First-principles data

compound  case  functional  remark  result
amorphous In-Ga-Zn oxide (In:Ga:Zn = 5:1:3)  O atom (bonded to 3 In; 3.43 Å from the defect) at an O vacancy holding two H (charge +2; as one H on metal and a hydroxyl; the missing O was bonded to 2 In, 1 Ga and 1 Zn; nearest metals In at 2.2 Å, Zn at 2.2 Å, In at 2.3 Å, Ga at 2.3 Å and In at 3.4 Å)  r2SCAN meta-GGA  not checked against measurements; a learned potential made the glass; without the cell's charged background, about 0.2 eV higher per unit of positive charge; with the core hole its sign may differ  initial-state contribution to the O 1s binding energy shift from the average over O atoms in the defect-free film 0.22 eV; initial-state contribution to the O 1s binding energy shift, referenced to the same atom with no defect present 0.33 eV
amorphous In-Ga-Zn oxide (In:Ga:Zn = 3:2:1)  O atom (bonded to 3 In and 1 Ga; 3.05 Å from the defect) at an O vacancy (charge 0; the missing O was bonded to 3 In and 1 Zn; nearest metals In at 1.9 Å, Zn at 1.9 Å, In at 2.1 Å, In at 3.2 Å and Zn at 3.5 Å)  r2SCAN meta-GGA  not checked against measurements; a learned potential made the glass; it may ionize in a larger cell; with the core hole its sign may differ  initial-state contribution to the O 1s binding energy shift from the average over O atoms in the defect-free film -0.01 eV; initial-state contribution to the O 1s binding energy shift, referenced to the same atom with no defect present 0.07 eV
amorphous In-Ga oxide (In:Ga = 1:2)  O atom (bonded to 1 In and 2 Ga; 2.60 Å from the defect) at an O vacancy (charge +2; the missing O was bonded to 3 Ga; nearest metals Ga at 2.0 Å, Ga at 2.1 Å, Ga at 2.2 Å, In at 3.2 Å and Ga at 3.7 Å)  r2SCAN meta-GGA  not checked against measurements; a learned potential made the glass; includes a lasting rearrangement of the glass; without the cell's charged background, about 0.2 eV higher per unit of positive charge; with the core hole its sign may differ  initial-state contribution to the O 1s binding energy shift from the average over O atoms in the defect-free film 0.21 eV; initial-state contribution to the O 1s binding energy shift, referenced to the same atom with no defect present 0.17 eV
Ga-Zn-O in the amorphous phase (Ga:Zn at. ratio 1:1)  O atom (bonded to 3 Zn; 3.08 Å from the defect) at an O vacancy holding one H (charge +1; as H on metal; the missing O was bonded to 2 Ga and 1 Zn; nearest metals Ga at 1.8 Å, Zn at 2.0 Å, Ga at 2.8 Å, Ga at 3.5 Å and Ga at 3.6 Å)  r2SCAN meta-GGA  not checked against measurements; a learned potential made the glass; without the cell's charged background, about 0.2 eV higher per unit of positive charge; with the core hole its sign may differ  initial-state contribution to the O 1s binding energy shift from the average over O atoms in the defect-free film -0.48 eV; initial-state contribution to the O 1s binding energy shift, referenced to the same atom with no defect present 0.03 eV
Ga-Zn-O in the amorphous phase (Ga:Zn at. ratio 1:5)  O atom (bonded to 1 Ga and 3 Zn; 2.62 Å from the defect) at interstitial H (charge -1; as a hydroxyl; nearest metals Zn at 2.3 Å, Zn at 2.4 Å, Zn at 2.5 Å, Ga at 2.5 Å and Zn at 2.7 Å)  r2SCAN meta-GGA  not checked against measurements; a learned potential made the glass; metals trap two of the electrons, and in HSE06 such forms are almost never as stable as charge +1; includes a lasting rearrangement of the glass; without the cell's charged background, about 0.2 eV higher per unit of positive charge; with the core hole its sign may differ  initial-state contribution to the O 1s binding energy shift from the average over O atoms in the defect-free film 0.17 eV; initial-state contribution to the O 1s binding energy shift, referenced to the same atom with no defect present -0.19 eV
amorphous In-Ga oxide (In:Ga = 2:1)  O atom (bonded to 2 In and 1 Ga; 2.48 Å from the defect) at interstitial H (charge -1; as a hydroxyl; nearest metals In at 2.4 Å, In at 2.5 Å, In at 2.5 Å, In at 2.9 Å and Ga at 3.2 Å)  r2SCAN meta-GGA  not checked against measurements; a learned potential made the glass; it may ionize in a larger cell; metals trap two of the electrons, and in HSE06 such forms are almost never as stable as charge +1; includes a lasting rearrangement of the glass; without the cell's charged background, about 0.2 eV higher per unit of positive charge; with the core hole its sign may differ  initial-state contribution to the O 1s binding energy shift from the average over O atoms in the defect-free film -0.14 eV; initial-state contribution to the O 1s binding energy shift, referenced to the same atom with no defect present 0.27 eV
amorphous In2O3  O atom (neighbours In at 2.11 Å (which has 6 O), In at 2.14 Å (5 O), In at 2.15 Å (6 O), In at 2.25 Å (6 O)), quenched, defect-free, sample ID 6  r2SCAN meta-GGA  not checked against measurements; a learned potential made the glass  initial-state contribution to the O 1s binding energy shift from the average over O atoms in the defect-free film 0.40 eV
amorphous In-Ga oxide (In:Ga = 1:1)  O atom (bonded to 1 In and 2 Ga; 1.81 Å from the defect) at an O vacancy (charge 0; the missing O was bonded to 1 In and 2 Ga; nearest metals Ga at 1.4 Å, In at 1.9 Å, Ga at 2.2 Å, In at 3.6 Å and Ga at 3.7 Å)  r2SCAN meta-GGA  not checked against measurements; a learned potential made the glass; with the core hole its sign may differ  initial-state contribution to the O 1s binding energy shift from the average over O atoms in the defect-free film 0.08 eV; initial-state contribution to the O 1s binding energy shift, referenced to the same atom with no defect present 0.49 eV
a-InGaZnO4 obtained at a quenching rate of 3 K ps⁻¹  O atom (bonded to 2 In, 1 Ga and 1 Zn; to 1 In, 1 Ga and 1 Zn without the defect; 3.15 Å from the defect) at an O vacancy with one H 2.2 Å away (charge -1; as H on metal; the missing O was bonded to 1 In, 1 Ga and 2 Zn; the metals nearest to the vacant site are Ga at 1.7 Å, Zn at 1.8 Å, Zn at 2.3 Å, In at 2.4 Å and Zn at 2.9 Å)  r2SCAN meta-GGA  not checked against measurements; a learned potential made the glass; metals trap two of the electrons, and in HSE06 such forms are almost never as stable as charge +1; without the cell's charged background, about 0.2 eV higher per unit of positive charge; with the core hole its sign may differ  initial-state contribution to the O 1s binding energy shift from the average over O atoms in the defect-free film 0.43 eV; initial-state contribution to the O 1s binding energy shift, referenced to the same atom with no defect present 0.10 eV
Ga-Zn-O in the amorphous phase (Ga:Zn at. ratio 2:1)  O atom (bonded to 2 Ga and 2 Zn; 2.84 Å from the defect) at interstitial H (charge -1; as a hydroxyl; nearest metals Zn at 2.3 Å, Ga at 2.4 Å, Ga at 2.5 Å, Ga at 2.7 Å and Ga at 2.8 Å)  r2SCAN meta-GGA  not checked against measurements; a learned potential made the glass; metals trap two of the electrons; includes a lasting rearrangement of the glass; without the cell's charged background, about 0.2 eV higher per unit of positive charge; with the core hole its sign may differ  initial-state contribution to the O 1s binding energy shift from the average over O atoms in the defect-free film 0.34 eV; initial-state contribution to the O 1s binding energy shift, referenced to the same atom with no defect present 0.00 eV
In-Ga-Zn oxide (amorphous, 1:3:6 metal atomic ratio)  O atom (bonded to 4 Zn; 2.60 Å from the defect) at interstitial H (charge -1; as H on metal; nearest metals Zn at 1.7 Å, Ga at 1.9 Å, Zn at 2.1 Å, Ga at 2.4 Å and Zn at 2.9 Å)  r2SCAN meta-GGA  not checked against measurements; a learned potential made the glass; usually not the lowest form at this charge; without the cell's charged background, about 0.2 eV higher per unit of positive charge; with the core hole its sign may differ  initial-state contribution to the O 1s binding energy shift from the average over O atoms in the defect-free film 0.00 eV; initial-state contribution to the O 1s binding energy shift, referenced to the same atom with no defect present -0.17 eV
In-Ga-O in the amorphous phase (In:Ga at. ratio 3:1)  O atom (bonded to 3 In; 3.02 Å from the defect) at an O vacancy holding two H (charge +2; as one H on metal and a hydroxyl; the missing O was bonded to 3 In and 1 Ga; nearest metals In at 2.1 Å, Ga at 2.2 Å, In at 2.2 Å, In at 2.5 Å and In at 3.4 Å)  r2SCAN meta-GGA  not checked against measurements; a learned potential made the glass; without the cell's charged background, about 0.2 eV higher per unit of positive charge; with the core hole its sign may differ  initial-state contribution to the O 1s binding energy shift from the average over O atoms in the defect-free film -0.49 eV; initial-state contribution to the O 1s binding energy shift, referenced to the same atom with no defect present 0.24 eV
In-Ga-Zn oxide (amorphous, 1:3:2 metal atomic ratio)  O atom (of a hydroxyl; neighbours Ga at 1.95 Å (which has 5 O), Ga at 1.99 Å (5 O); H at 0.974 Å; 0.97 Å from the defect) at interstitial H (charge +1; as a hydroxyl; nearest metals Ga at 2.5 Å, Ga at 2.5 Å, Ga at 3.3 Å, Zn at 3.4 Å and Ga at 3.5 Å)  r2SCAN meta-GGA  not checked against measurements; a learned potential made the glass; without the cell's charged background, about 0.2 eV higher per unit of positive charge; with the core hole its sign may differ  initial-state contribution to the O 1s binding energy shift from the average over O atoms in the defect-free film 1.30 eV; initial-state contribution to the O 1s binding energy shift, referenced to the same atom with no defect present 1.62 eV
In-Zn-O in the amorphous phase (In:Zn at. ratio 1:2)  O atom (bonded to 2 In and 3 Zn; 2.96 Å from the defect) at an O vacancy with one H 2.9 Å away (charge -1; as H on metal; the missing O was bonded to 1 In and 3 Zn; the metals nearest to the vacant site are Zn at 1.5 Å, Zn at 1.6 Å, Zn at 1.9 Å, In at 2.7 Å and In at 2.9 Å)  r2SCAN meta-GGA  not checked against measurements; a learned potential made the glass; metals trap two of the electrons, and in HSE06 such forms are almost never as stable as charge +1; without the cell's charged background, about 0.2 eV higher per unit of positive charge; with the core hole its sign may differ  initial-state contribution to the O 1s binding energy shift from the average over O atoms in the defect-free film 0.04 eV; initial-state contribution to the O 1s binding energy shift, referenced to the same atom with no defect present 0.15 eV
In-Ga-O in the amorphous phase (In:Ga at. ratio 1:5)  O atom (bonded to 3 Ga; 3.08 Å from the defect) at an O vacancy (charge 0; the missing O was bonded to 1 In and 2 Ga; nearest metals In at 1.4 Å, Ga at 1.5 Å, Ga at 2.5 Å, In at 3.4 Å and Ga at 3.6 Å)  r2SCAN meta-GGA  not checked against measurements; a learned potential made the glass; with the core hole its sign may differ  initial-state contribution to the O 1s binding energy shift from the average over O atoms in the defect-free film 0.56 eV; initial-state contribution to the O 1s binding energy shift, referenced to the same atom with no defect present -0.20 eV
In-Ga-Zn oxide (amorphous, 1:4:1 metal atomic ratio)  O atom (bonded to 2 Ga and 1 Zn; 2.59 Å from the defect) at an O vacancy (charge 0; the missing O was bonded to 3 Ga and 1 Zn; nearest metals Ga at 1.4 Å, Ga at 1.8 Å, Ga at 2.4 Å, Zn at 2.5 Å and Ga at 3.7 Å)  r2SCAN meta-GGA  not checked against measurements; a learned potential made the glass; with the core hole its sign may differ  initial-state contribution to the O 1s binding energy shift from the average over O atoms in the defect-free film 0.15 eV; initial-state contribution to the O 1s binding energy shift, referenced to the same atom with no defect present 0.24 eV
In-Zn-O in the amorphous phase (In:Zn at. ratio 5:1)  O atom (bonded to 2 In and 2 Zn; 3.55 Å from the defect) at an O vacancy holding two H (charge +2; as one H on metal and a hydroxyl; the missing O was bonded to 3 In; nearest metals In at 2.0 Å, In at 2.1 Å, In at 2.3 Å, Zn at 3.4 Å and In at 3.6 Å)  r2SCAN meta-GGA  not checked against measurements; a learned potential made the glass; without the cell's charged background, about 0.2 eV higher per unit of positive charge; with the core hole its sign may differ  initial-state contribution to the O 1s binding energy shift from the average over O atoms in the defect-free film -0.51 eV; initial-state contribution to the O 1s binding energy shift, referenced to the same atom with no defect present 0.17 eV
In-Ga-Zn oxide (amorphous, 1:2:1 metal atomic ratio)  O atom (bonded to 2 In and 1 Zn; 2.53 Å from the defect) at interstitial H (charge +1; as a hydroxyl; nearest metals Zn at 2.4 Å, Ga at 2.4 Å, In at 2.6 Å, In at 2.6 Å and In at 2.7 Å)  r2SCAN meta-GGA  not checked against measurements; a learned potential made the glass; without the cell's charged background, about 0.2 eV higher per unit of positive charge; with the core hole its sign may differ  initial-state contribution to the O 1s binding energy shift from the average over O atoms in the defect-free film -0.52 eV; initial-state contribution to the O 1s binding energy shift, referenced to the same atom with no defect present 0.13 eV
amorphous In-Ga-Zn oxide (In:Ga:Zn = 2:1:3)  O atom (bonded to 1 In and 3 Zn; 2.88 Å from the defect) at an O vacancy holding one H (charge +1; as H on metal; the missing O was bonded to 1 In, 1 Ga and 2 Zn; nearest metals Zn at 1.8 Å, Zn at 1.9 Å, In at 2.2 Å, Ga at 2.3 Å and Zn at 3.4 Å)  r2SCAN meta-GGA  not checked against measurements; a learned potential made the glass; without the cell's charged background, about 0.2 eV higher per unit of positive charge; with the core hole its sign may differ  initial-state contribution to the O 1s binding energy shift from the average over O atoms in the defect-free film 0.02 eV; initial-state contribution to the O 1s binding energy shift, referenced to the same atom with no defect present 0.18 eV
In-Ga-Zn oxide (amorphous, 3:1:2 metal atomic ratio)  O atom (bonded to 2 In and 1 Ga; 3.59 Å from the defect) at an O vacancy (charge +2; the missing O was bonded to 2 In, 1 Ga and 1 Zn; nearest metals In at 1.9 Å, Ga at 2.0 Å, In at 2.6 Å, In at 2.9 Å and Zn at 3.2 Å)  r2SCAN meta-GGA  not checked against measurements; a learned potential made the glass; includes a lasting rearrangement of the glass; without the cell's charged background, about 0.2 eV higher per unit of positive charge; with the core hole its sign may differ  initial-state contribution to the O 1s binding energy shift from the average over O atoms in the defect-free film -0.25 eV; initial-state contribution to the O 1s binding energy shift, referenced to the same atom with no defect present 0.07 eV
In-Zn-O in the amorphous phase (In:Zn at. ratio 1:1)  O atom (of a hydroxyl; neighbours Zn at 1.93 Å (which has 4 O), Zn at 1.94 Å (4 O); H at 0.980 Å; 0.98 Å from the defect) at interstitial H (charge -1; as a hydroxyl; nearest metals Zn at 2.5 Å, Zn at 2.6 Å, Zn at 2.7 Å, In at 2.9 Å and Zn at 3.2 Å)  r2SCAN meta-GGA  not checked against measurements; a learned potential made the glass; it may ionize in a larger cell; metals trap two of the electrons, and in HSE06 such forms are almost never as stable as charge +1; without the cell's charged background, about 0.2 eV higher per unit of positive charge; with the core hole its sign may differ  initial-state contribution to the O 1s binding energy shift from the average over O atoms in the defect-free film 0.23 eV; initial-state contribution to the O 1s binding energy shift, referenced to the same atom with no defect present -0.27 eV
In-Zn-O in the amorphous phase (In:Zn at. ratio 1:3)  O atom (bonded to 4 Zn; 1.59 Å from the defect) at interstitial H (charge -1; as a hydroxyl; nearest metals Zn at 2.2 Å, Zn at 2.4 Å, Zn at 2.5 Å, Zn at 2.5 Å and Zn at 2.6 Å)  r2SCAN meta-GGA  not checked against measurements; a learned potential made the glass; it may ionize in a larger cell; metals trap two of the electrons, and in HSE06 such forms are almost never as stable as charge +1; without the cell's charged background, about 0.2 eV higher per unit of positive charge; with the core hole its sign may differ  initial-state contribution to the O 1s binding energy shift from the average over O atoms in the defect-free film -0.27 eV; initial-state contribution to the O 1s binding energy shift, referenced to the same atom with no defect present -0.87 eV
Ga-Zn-O in the amorphous phase (Ga:Zn at. ratio 5:1)  O atom (bonded to 3 Ga; 2.93 Å from the defect) at an O vacancy (charge 0; the missing O was bonded to 3 Ga and 1 Zn; nearest metals Ga at 1.6 Å, Ga at 1.8 Å, Ga at 2.1 Å, Zn at 2.7 Å and Ga at 3.5 Å)  r2SCAN meta-GGA  not checked against measurements; a learned potential made the glass; with the core hole its sign may differ  initial-state contribution to the O 1s binding energy shift from the average over O atoms in the defect-free film -0.23 eV; initial-state contribution to the O 1s binding energy shift, referenced to the same atom with no defect present -0.04 eV
In-Ga-Zn oxide (amorphous, 4:2:3 metal atomic ratio)  O atom (bonded to 3 In and 1 Zn; 2.85 Å from the defect) at an O vacancy holding one H (charge -1; as H on metal; the missing O was bonded to 1 In, 1 Ga and 1 Zn; nearest metals Ga at 1.8 Å, Zn at 2.5 Å, In at 2.6 Å, Zn at 3.0 Å and In at 3.5 Å)  r2SCAN meta-GGA  not checked against measurements; a learned potential made the glass; it may ionize in a larger cell; metals trap two of the electrons, and in HSE06 such forms are almost never as stable as charge +1; without the cell's charged background, about 0.2 eV higher per unit of positive charge; with the core hole its sign may differ  initial-state contribution to the O 1s binding energy shift from the average over O atoms in the defect-free film 0.45 eV; initial-state contribution to the O 1s binding energy shift, referenced to the same atom with no defect present 0.04 eV